DFT results

Formula  Space group  Case  Method  Result
tetragonal In9LaY2  P4/mmm  substitutional scandium on the yttrium site, substitution level 1/4  PBEsol  energy of substitution 0.54 eV
D019 Co3Mo  -  substitutional cadmium on the molybdenum site, substitution level 1/6  PBEsol+DMFT  largest local d moment surviving at long times in the paramagnet 0.407 μB; maximum equal-time d-shell moment 1.781 μB
L10 IrNb  -  substitutional molybdenum on the niobium site, substitution level 1/16  r2SCAN  DOS near EF (about ±0.4 eV) 0.744 states/eV per atom
Zr3MnAl3Si2  P-62m  -  SevenNet-l3i5 (machine-learned potential)  compression modulus 122 GPa